Calculations on an F atom (bonded to Ti, and to Hf of the surface; one of 2 alike) of intact adsorbed TiF4 on hydroxyl-covered monoclinic HfO₂(-111) with OH densities of 2.3 nm⁻² (terminal) and 2.3 nm⁻² (bridging) (surface coverage 0.76 nm⁻²) with HSE06 ΔSCF on r²SCAN+rVV10 geometries (remark: its lab check passed, but had no case like this) yield a F 1s core ionization energy (relative to the vacuum level of the surface with no adsorbate, calibrated using one experimental peak) of 690.47 eV. With HSE06 on r²SCAN geometries, we obtain for an In atom (neighbours O at 2.03, 2.03, 2.16, 2.21 and 2.30 Å; nearest metal In at 3.11 Å; 2.54 Å from the defect) at interstitial H (charge +1; as a hydroxyl; nearest metals In at 2.5 Å, In at 2.6 Å, In at 2.7 Å, In at 2.8 Å and Zn at 2.9 Å) in amorphous indium zinc oxide with an atomic In:Zn ratio of 5:1 (remark: such values missed their lab check, which had only other elements; a learned potential made the glass) a ¹¹⁵In nuclear quadrupole coupling constant (C_Q) of -347 MHz and an electric-field-gradient (EFG) asymmetry η of 0.48. Calculations on the gas-phase dissociative ionization e⁻ + WCl5(NEt2) → WCl5⁺ + NEt2 + 2 e⁻ with B2GP-PLYP-D3(BJ)//ωB97X-D3(BJ) (remark: not checked against measurements) yield a thermodynamic threshold (T = 0 K) of 10.99 eV. Calculations on one impact of a neutral 25 eV Ar atom on bare TiN(100) (incident along the normal, aimed at a point 0.1 Å from the highest Ti atom, on a line that passes 0.10 Å from Ti 0.2 Å below the top and 0.10 Å from N 2.2 Å below the top, slab at 0 K, depths below the host's highest atom, negative above it) with r²SCAN molecular dynamics (remark: one trajectory, not a mean) yield a projectile–nearest-atom separation at 1.2 fs of 4.25 Å, a projectile–nearest-atom separation at 7.1 fs of 3.60 Å, a projectile–nearest-atom separation at 13 fs of 2.95 Å, a projectile–nearest-atom separation at 18.9 fs of 2.30 Å, a projectile–nearest-atom separation at 25.2 fs of 1.69 Å and a projectile–nearest-atom separation at 29.9 fs of 1.53 Å. Calculations on Al–(Me-amd) bond cleavage in Al(Me-amd)(C₂H₅)₂* on Al-terminated NiAl(100), giving Al(C₂H₅)₂* + Me-amd* (Me-amd: N,N'-dimethylacetamidinate) with optB88-vdW//rev-vdW-DF2 (remark: the same calculation in rev-vdW-DF2 missed its lab check) yield an apparent activation energy relative to the gas-phase reactant of -2.53 eV. With LDA on r²SCAN+rVV10 geometries, we obtain for a free-standing (001) film of 6 cation layers cut from antipolar orthorhombic (Pbca) ZrO2 (indexed on a 10.1 × 5.3 × 5.1 Å cell, bare, doped with 1 Ge for Zr per 53 Å² cell, dopants in the outermost cation layer) (remark: not checked against measurements) a Ge dissolution energy from rutile-phase GeO₂, with monoclinic ZrO₂ as by-product of -0.023 eV per Ge and a ΔE_vac(doped) − ΔE_vac(undoped) with ΔE_vac taken as dopant-side face minus far face of 0.28 eV. With ωB97M-V/SMD//B3LYP-D4, we obtain for the aqueous cleavage of the Si-O bond of Si(C₆H₅)(OH)₂-OSiH₃ (a cluster model of a low-k film or a silane's monolayer) by water (helped by H₃PO₄) (3 additional explicit water molecules, 1 M etchant, associative pathway, not the lowest path found) (remark: this method missed its lab check) a ΔG‡ at 25 °C (maximum rise in G from the reactants or any prior minimum) of 87.7 kJ mol⁻¹. With LAK on r²SCAN geometries, we obtain for an In atom (bonded to 6 O; 3.71 Å from the defect) at interstitial H (charge -1; as H on metal; nearest metals Zn at 1.7 Å, In at 1.9 Å, In at 2.7 Å, In at 3.3 Å and Ga at 3.3 Å) in amorphous In-Ga-Zn oxide (In:Ga:Zn = 5:1:3) (remark: such values missed their lab check, which had only other elements; a learned potential made the glass; usually not the lowest form at this charge) a ¹¹⁵In nuclear quadrupole coupling constant (C_Q) of 60 MHz. Calculations on the reaction Sr-O + H2 → Sr-H + H-O of one molecule with one Sr-O bond in SrTiO₃ in non-crystalline form (for cleavage of one typical Sr–O bond of length 2.59 Å, Sr center bound to 7 O, departing O bound to 1 Ti and 3 Sr, angles at O of 89°, 97° and 110° to the bond) with r²SCAN+rVV10 (remark: barely checked against measurements; a learned potential made the glass; other bonds change too; probably about 0.2 eV too low, to judge by coupled cluster on molecules; the search is unsure in glasses with a metal; reducing the cations instead may be far more favourable; the attacked bond doesn't fully break) yield a transition-state energy relative to the gas-phase molecule and pristine glass of 1.34 eV and an activation energy Ea from the lowest-energy pre-reaction state at the bond of 0.86 eV. Calculations on an As vacancy near the interface of Al2O3 on As-terminated In0.5Ga0.5As(001) (6.8 Å into the In0.5Ga0.5As from interface 1, the upper As-terminated (001) face of In0.5Ga0.5As against Al2O3, at a site bonded to 2 Ga + 2 In) with hybrid DFT (HSE06) (remark: one site in one model; this method missed its lab check) yield an effective U for charge state +2 of -0.61 eV, an effective U for charge state +1 of 1.31 eV and an effective U for charge state 0 of -0.09 eV. With LC-ωPBE-D3(BJ)/SMD//B3LYP-D4, we obtain for OH⁻/N(CH₃)₄⁺ etching of the Ge-H bond of GeH₃-H in water (associative route in 1 M pre-associated etchant with 3 extra explicit solvent waters) (remark: this method missed its lab check; the change with temperature is unreliable; rough, as its top isn't a saddle; ωB97M-V's barriers for Ge and SiGe are far above those from measured etch rates) a decadic logarithm of the Eyring–Polanyi rate per bond in s⁻¹ at 80 °C with the pre-formed etchant complex at 1 mol dm⁻³ of -5.9. Calculations on InAs (F-43m, no. 216) (relaxed [100] tensile loading at a fixed hydrostatic pressure of 8 GPa, with the pressurized crystal as the stress and strain reference) with RPBE yield a tensile Cauchy stress σ at a strain of 1% of 0.44 GPa, a tensile Cauchy stress σ at a strain of 2.5% of 1.13 GPa, a tensile Cauchy stress σ at a strain of 5% of 2.45 GPa, a tensile Cauchy stress σ at a strain of 7.5% of 3.91 GPa, a tensile Cauchy stress σ at a strain of 10% of 5.46 GPa and a tensile Cauchy stress σ at a strain of 12.5% of 7.13 GPa. Calculations on a complex of a Mg dopant on a Si site and an O dopant on a C site (Mg(Si)–O(C)) in 4H-SiC (4H polytype, charge +1, spin 1/2, on the hexagonal site of C and the quasi-cubic site of Si, about C1 symmetry, nucleus: Si with 4 C at 1.85 to 1.89 Å, 1.85 Å from the atom with the most spin, the lower in isotropic coupling's size of 2 such) with hybrid DFT (HSE06) yield a local spin population from Voronoi analysis of -0.001 electrons, a PAW-sphere s spin population of the atom of -0.003 electrons, a net p-electron spin within the atom's projector augmented-wave sphere of -0.007 electrons and a d-orbital spin population in the atom's PAW sphere of 0.009 electrons. With r²SCAN+rVV10, we obtain for the band of the C-C stretch of CH bonded to two C (mixed with the bend of CH bonded to two C; the 3rd highest in wavenumber of 4 such; one mode per cell) at the reacting site after the step Si-H* + SiPh(OMe)3 → Si-SiPh(OMe)2* + MeOH on Si(100)-(2×1):H with one H bonded to each Si of every dimer (simulation cell of 1.2 nm²) (remark: not checked against measurements; the product may have lower forms) an IR intensity per cell from the dynamic dipole normal to the surface of 0.3 km/mol. Calculations on an O atom (bonded to 3 Ga at 1.80 to 1.98 Å) in amorphous indium gallium oxide with an atomic In:Ga ratio of 1:2 (defect-free, melt-quenched sample 4) with LAK on r²SCAN geometries (remark: such values missed their lab check; a learned potential made the glass) yield a NQCC C_Q for ¹⁷O of 4.30 MHz. Calculations on a bilayer of HfSSe (S-Hf-Se from the bottom) on HfSSe (Se-Hf-S from the bottom) in AcB CbA stacking (sites labeled bottom to top, uppercase for anions and lowercase for cations) with r²SCAN+rVV10 (remark: not checked against measurements) yield a Γ-point valence band edge referenced to the upper vacuum level of -6.136 eV, a contribution of layer 1 from the bottom to the valence band maximum of 50 %, a contribution of layer 2 from the bottom to the valence band maximum of 50 %, an energy of the conduction band bottom at M with the top-side vacuum level set to zero of -5.163 eV, a CBM weight on layer 1 from the bottom of 50 % and a CBM weight on layer 2 from the bottom of 50 %. With r²SCAN with HSE06 band edges, we obtain for a Be dopant on a Zn site (Be(Zn)) in MgZnO₂ (Pmc2₁, no. 26) (ordered alloy, chemical potentials referenced to the elemental phases) (remark: not checked against measurements) a ΔHf (EF = E_VBM + Eg/2) of -1.97 eV and a favored charge state for the Fermi level at the gap center of 0.00 e. Calculations on an In atom (bonded to 6 O; 3.72 Å from the defect) at interstitial H (charge -1; as a hydroxyl; nearest metals In at 2.5 Å, In at 2.7 Å, In at 2.8 Å, Ga at 2.8 Å and Ga at 2.9 Å) in amorphous In-Ga-Zn oxide (In:Ga:Zn = 10:1:1) with HSE06 on r²SCAN geometries (remark: such values missed their lab check, which had only other elements; a learned potential made the glass; it may ionize in a larger cell; metals trap two of the electrons, and in HSE06 such forms are almost never as stable as charge +1) yield a ¹¹⁵In nuclear quadrupole coupling constant (C_Q) of 149 MHz. With r²SCAN on HSE06 geometries, we obtain for Fe on Ga's site next to Ge on Ga's site in beta-Ga2O3 (C2/m) (charge +1, spin 5/2, on the Ga site with 4 O at a mean 1.84 Å and the Ga site with 6 O at a mean 2.00 Å, about C1 symmetry, nucleus: Fe with 6 O at 1.93 to 2.22 Å, part of the defect and with the most spin) a local spin population from Voronoi analysis of 4.195 electrons. Calculations on interstitial O near the Al₂O₃/Al₀.₂₅Ga₀.₇₅N(0001) interface (0.9 Å into the amorphous Al2O3 from interface 1, the Ga face, (0001), of Al0.25Ga0.75N against Al2O3, bonded to 3 Al at charge +1, bonded to 3 Al at charge -2) with hybrid DFT (HSE06) (remark: one site in one model; the defect moves or rebonds away from this site; its depth differs with its charge; this method missed its lab check) yield an effective U for charge state 0 of 1.31 eV. With rev-vdW-DF2, we obtain for an ordered monolayer of the thiol C6H5F9S (R-SH → RS* + H*, R = 1H,1H,2H,2H-perfluorohexyl, H* on a surface anion) on pristine AlN(10-10) (areal density 3.24 nm⁻², 1-molecule supercell) (remark: this kind of calculation missed its lab check; such tilts were far too large) a polar angle of the tail axis measured from the substrate normal of 42 deg. Calculations on the oxidative addition of CH₃CH₂I at the Ir centre of Ir(Me-amd)(CO) in the gas phase to yield Ir(Me-amd)(C₂H₅)I(CO) (Me-amd: N,N'-dimethylacetamidinate) with transition-state theory with Eckart tunneling on r²SCAN-D4//ωB97X-D3(BJ) (remark: the same calculation in ωB97M-V missed its lab check on rates; overstated, as the saddle lies below the reactants; may be far slower at low pressure; backside and radical paths weren't searched) yield a base-10 logarithm of the limiting high-pressure rate constant k∞ in cm³ molecule⁻¹ s⁻¹ at 100 °C of -9.7, a base-10 logarithm of the limiting high-pressure rate constant k∞ in cm³ molecule⁻¹ s⁻¹ at 200 °C of -9.6, a base-10 logarithm of the limiting high-pressure rate constant k∞ in cm³ molecule⁻¹ s⁻¹ at 300 °C of -10.0 and a base-10 logarithm of the limiting high-pressure rate constant k∞ in cm³ molecule⁻¹ s⁻¹ at 400 °C of -10.7. With PBE0-D3(BJ)/SMD//B3LYP-D4 with 12 explicit outer waters, we obtain for the aqueous equilibrium [Y(C6H5O7)(H2O)5] ⇌ [Y(C6H4O7)(H2O)5]⁻ + H⁺ (ligand, in any protonation state: citrate) (remark: the same calculation in ωB97M-V/SMD missed its lab check; the method's mean absolute error on like measurements is 2.2 log units) a pKa value at 25 °C of 8.8. With hybrid DFT (HSE06), we obtain for a regular O atom near the interface of SiO2 on Si0.75Ge0.25(001) strained to Si (0.5 Å into the amorphous SiO2 from interface 1, total charge +1, reaction: H in a bond of the channel → H on the interface's O) (remark: one path at one site in one model; not checked against measurements) a back-reaction barrier, Eb,rev of 1.36 eV.